Calculations on Ag4TiS4 in I-42m, no. 121 with GGA-PBEsol yield a hole mass (harmonic mean over directions) of 1.220 m_e, a shear modulus (Hill average) of 13.67 GPa, a Young's modulus (Hill average) of 37.99 GPa, an elastic constant C11 of 100.3 GPa and an elastic constant C12 of 54.17 GPa.